* Ca3PCl3 perovskite: r²SCAN+rVV10 and r²SCAN electron polaron coupling constant α 1.91, E_b (electron polaron) 73 meV, electron polaron effective mass 0.78 m_e, dimensionless Fröhlich hole–phonon coupling constant 1.93, hole polaron stabilization energy 74 meV, polaron mass for holes 0.83 m_e
* monoclinic Na2BaCuV2O8 in C2/c, No. 15, temperature: 300 K: DFT-r2SCAN a-axis phonon thermal conductivity κ_ph 2.0 W/(m K), b-axis lattice thermal conductivity 1.5 W/(m K), c-axis phonon thermal conductivity k_ph 1.9 W/(m K)
* monoclinic Zn2InAsO6 in C2/c, No. 15, electrons in the conduction band: r²SCAN + spin-orbit coupling thermoelectric power (TEP) at 900 K with doping of 1e+18 per cubic centimetre -455 μV/K, thermoelectric power (TEP) at 900 K with doping of 1e+19 per cubic centimetre -262 μV/K, thermoelectric power (TEP) at 900 K with doping of 1e+20 per cubic centimetre -101 μV/K
* CuGeO3 in P21/c: DFT-r2SCAN ω_max 800 cm-1, maximum ω_LO(Γ) 800 cm-1, mean phonon frequency 391 cm-1, Debye temperature from the mean lattice vibrational frequency 750 K, largest gap in the phonon spectrum 36 cm-1, zero-point energy (ZPE) 72.8 meV atom⁻¹
* tetragonal Sr4OF6 in P4_2/nmc, No. 137, temperature: 600 K: DFT-r2SCAN frequency below which phonons contribute 50% of κ_L in 100 nm grains 61 cm-1, frequency below which phonons contribute 90% of κ_L in 100 nm grains 144 cm-1
* tetragonal Fe6AlGe in P4/mmm, No. 123: DFT-r2SCAN √⟨u²⟩ per Cartesian component for Fe at 0 K 0.040 Å, √⟨u²⟩ per Cartesian component for Al at 0 K 0.047 Å, √⟨u²⟩ per Cartesian component for Ge at 0 K 0.038 Å
* CuSb3(PO4)6 in R3, at 600 K: DFT-r2SCAN lattice thermal conductivity 1.3 W/(m K), isotope-pure lattice thermal conductivity (LTC) 1.3 W/(m K), κ_L at 100 nm grain size 1.3 W/(m K), lattice thermal diffusivity (D_lat) 0.48 mm²/s, ρc_v 2.76 MJ/(m³ K), anharmonic linewidth/frequency (heat-capacity-weighted, %) 5.5
* Cd2SnSiAs4 in I-4, at 600 K: r²SCAN+rVV10 median mean free path of heat carriers 93 nm, median v_g of heat-carrying phonons 2.1 km s⁻¹, κ-weighted median phonon relaxation time 33 ps